First-principles data

When gaseous BCpMe2 (name: (cyclopentadienyl)dimethylborane) is calculated with binary-encounter-Bethe (BEB) theory on Hartree-Fock orbitals with an ωB97M-V threshold (remark: this method missed its lab check), the maximum total electron ionization cross section σ_max is 18.6 Å².

We ran binary-encounter-Bethe (BEB) theory on G0W0 levels//ωB97X-D3(BJ) on gaseous Y(tBu)Cl2 (name: (tert-butyl)dichloroyttrium) (remark: not checked against measurements) and found that its maximum total electron ionization cross section σ_max is 23.6 Å² and its electron kinetic energy at the ionisation cross-section peak (E_peak) is 69 eV.

When gaseous Al(iBu)3 (name: triisobutylaluminium (TIBA)) is calculated with binary-encounter-Bethe (BEB) theory on Hartree-Fock orbitals with an ωB97M-V threshold (remark: this method missed its lab check), the maximum total electron ionization cross section σ_max is 35.5 Å².

When gaseous BMeCl2 (name: dichloro(methyl)borane) is calculated with binary-encounter-Bethe (BEB) theory on G0W0 levels//ωB97X-D3(BJ) (remark: this method missed its lab check), the maximum total electron ionization cross section σ_max is 11.5 Å².

When gaseous LaCl2(NiPr2) (name: dichloro(diisopropylamido)lanthanum) is calculated with binary-encounter-Bethe (BEB) theory on G0W0 levels//ωB97X-D3(BJ) (remark: not checked against measurements), the maximum total electron ionization cross section σ_max is 32.6 Å² and the electron kinetic energy at the ionisation cross-section peak (E_peak) is 70 eV.

We ran binary-encounter-Bethe (BEB) theory on Hartree-Fock orbitals with an ωB97M-V threshold on gaseous AlFBr2 (name: dibromofluoroaluminium) (remark: this method missed its lab check) and found that its maximum total electron ionization cross section σ_max is 10.6 Å².

When gaseous CCl3Br (name: bromotrichloromethane) is calculated with binary-encounter-Bethe (BEB) theory on Hartree-Fock orbitals with an ωB97M-V threshold (remark: this method missed its lab check), the maximum total electron ionization cross section σ_max is 14.4 Å².

We ran binary-encounter-Bethe (BEB) theory on G0W0 levels//ωB97X-D3(BJ) on gaseous In(dmae) (name: (2-dimethylaminoethoxo)indium) (remark: this method missed its lab check) and found that its maximum total electron ionization cross section σ_max is 20.5 Å².